The (110) surface of Ta5Ru in P4/mmm (6.8 Å film) was studied in HSEsol+SOC, where its density of states within about 0.2 eV of the Fermi level equals 0.941 states/eV per atom. Within HSE06, Ba3Ta4O12 in Im-3m is found to have a density of states within about 0.4 eV of the Fermi level of 0.154 states/eV per atom, a shear modulus (Hill average) of 121.8 GPa, a Young's modulus (Hill average) of 305.4 GPa, an elastic constant C11 of 420.8 GPa, an elastic constant C12 of 100.5 GPa and an elastic constant C44 of 101.2 GPa. A thin (110)-oriented layer of GaScMg (approximately 9 Å thick) was studied in LDA (VWN) (remark: doubtful: the gap is so narrow that the bands may be crossed or inverted), where its calculated band gap equals 0.11 eV. Within r²SCAN, the (110) surface of YRhGe in Pnma (9.1 Å film) is found to have a mean distance to the nearest neighbour of 2.595 Å, a distance between the film's outermost nuclei of 8.566 Å and a shortest distance between two atoms of 2.374 Å. Within WC, neutral Si on the Ge site (SiGe) in Zn2GeSiN4 in I-42m (40-atom cell, μ_i = μ_i(pure element)) (remark: doubtful: it includes the strain energy of another functional's geometry) is found to have a defect formation energy of -2.09 eV. Within PBEsol, NbY4N5 in I4 is found to have an energy of formation of -1.70 eV/atom. Within r²SCAN, neutral S on the Te site (STe) (site 1 of 6) in Zn2Cd5STe6 in P1 (28-atom cell, μ_i = μ_i(pure element)) is found to have a defect formation energy of -0.46 eV. A neutral Sc-site vacancy (VSc) in CuScCaSe3 in P2_1/m (periodic cell with 24 atoms) was studied in PBEsol, where its calculated widest gap near the Fermi level equals 0.478 eV and its calculated gap between filled and empty levels equals 0.000 eV. A Bi atom occupying a Ge lattice site (BiGe) in Al3CuMg3Ge2 in P31m (substitution level 1/6) was studied in PBEsol, where its density of states within about 0.4 eV of the Fermi level equals 0.291 states/eV per atom. Within r2SCAN+rVV10, Ni3MgF8 in R-3m is found to have a lattice constant a of 6.144 Å, a lattice constant c of 12.13 Å, a density of 4.425 g/cm³, a mean distance to the nearest neighbour of 2.004 Å and a mean spacing of the layers of 4.045 Å. InAgMg2Se4 in I-42m was studied in PBEsol, where its shear modulus (Hill average) equals 14.20 GPa, its Young's modulus (Hill average) equals 38.92 GPa, its elastic constant C11 equals 62.26 GPa and its elastic constant C12 equals 46.03 GPa. Within HSE12s, the Pb3Ba(0001) surface in R-3m (film thickness 22.9 Å) is found to have a density of states within about 0.2 eV of the Fermi level of 0.420 states/eV per atom. Within evGW0@r2SCAN, LiH2N in C2/c is found to have a calculated band gap of 5.47 eV. An Ag atom occupying an In lattice site (AgIn) (site 1 of 3) in Sn3In5 in P4/mmm (substitution level 1/20) was studied in PBEsol (remark: doubtful), where its density of states within about 0.4 eV of the Fermi level equals 0.458 states/eV per atom. Within optPBE-vdW, the Zn4Ni2Y(001) surface in P4_2/mnm (film thickness 8.0 Å) (remark: doubtful: it includes the strain energy of another functional's geometry) is found to have a surface energy of 1.36 J/m2. A neutral Al-site vacancy (VAl) (site 3 of 3) in Al3Sc4N7 in Cm (periodic cell with 42 atoms) was studied in r2SCAN+rVV10 (remark: doubtful: the moment doesn't fit the electron count, so bands are partly filled on this k-mesh), where its net spin moment of the cell equals 1.518 μB and its largest spin moment on one atom equals 0.378 μB. Within PBEsol, the neutral As self-interstitial (As_i) in PdZrAs in P31m (periodic cell with 27 atoms) is found to have a density of states within about 0.4 eV of the Fermi level of 0.477 states/eV per atom. Within r²SCAN, an Ir atom occupying a Ru lattice site (IrRu) in Al3Ru4Mo in I4/mmm (substitution level 1/16) (remark: doubtful) is found to have a density of states within about 0.4 eV of the Fermi level of 0.347 states/eV per atom. NiCaSi2 in P6_3/mmc was studied in LDA (remark: doubtful: it includes the strain energy of another functional's geometry), where its energy of formation equals -0.66 eV/atom. Within HSE03, a Si atom occupying a P lattice site (SiP) in GaCsP in Immm (substitution level 1/10) is found to have a density of states within about 0.4 eV of the Fermi level of 0.193 states/eV per atom. Within HSE06, F substituting for O in LaOH in F-43m (1 in 8) is found to have a calculated widest gap near the Fermi level of 4.498 eV and a calculated gap between filled and empty levels of 0.000 eV. Within PET-MAD-S 1.6 (machine-learned potential), the (100) surface of TaIr2Ga in I4/mmm (8.0 Å film) is found to have a surface energy of 2.68 J/m2. Within PBEsol+DMFT, the neutral Mn self-interstitial (Mn_i) in SnIn2MnO6 in R3 (periodic cell with 40 atoms) is found to have a largest lasting moment of a d shell in the paramagnet of 4.833 μB and a largest instantaneous moment of a d shell of 4.850 μB. Within rev-vdW-DF2, the (100) surface of BaAu2P4 in Fddd (4.9 Å film) is found to have an ionization energy of 4.05 eV. A Cu atom occupying an Ag lattice site (CuAg) in AgCoHf4 in P4/mmm (substitution level 1/4) was studied in r²SCAN, where its density of states within about 0.4 eV of the Fermi level equals 0.642 states/eV per atom, its spin polarisation near the Fermi level equals -3.74 %, its net spin moment of the cell equals 4.319 μB and its largest spin moment on one atom equals 1.412 μB. AlGa2Mn3 in Cmmm was studied in PBEsol+DMFT, where its largest lasting moment of a d shell in the paramagnet equals 2.728 μB and its largest instantaneous moment of a d shell equals 3.089 μB. Within r²SCAN, the HgTi2Br4(010) surface in C2/m (film thickness 5.2 Å) is found to have an electron affinity of 3.79 eV. Within HSE06, Y substituting for Mg in Mg2PN3 in Cmc21 (1 in 16) is found to have a lattice constant a of 9.797 Å, a lattice constant b of 5.684 Å, a lattice constant c of 4.725 Å, a mean distance from the doped site to its 4 nearest neighbours of 2.305 Å and a change in volume per atom of 2.021 %. Within WC, the Ga2Pd4LaCa(11-20) surface in P-6m2 (film thickness 8.7 Å) is found to have a work function of 3.34 eV. S substituting for Se in Ga3AlSeTe5 in Cm (1 in 5) was studied in LDA (remark: doubtful: it includes the strain energy of another functional's geometry), where its substitution energy equals -0.33 eV. Within HSE06, Zn substituting for Cu in MgPd9Cu2 in P4/mmm (1 in 8) is found to have a density of states within about 0.4 eV of the Fermi level of 0.639 states/eV per atom. Within PET-OMat-S (machine-learned potential), a Sb atom occupying a P lattice site (SbP) in Al7PAs6 in Cm (substitution level 1/5) is found to have a substitution energy of 1.14 eV.